Simulation summary

Ti2Co3Al [P63/mmc]
functional: r2SCAN
E_f: -0.31 eV per atom

orthorhombic ZrScGe₃ [Pmmn]
functional: r2SCAN
E_f: -0.72 eV per atom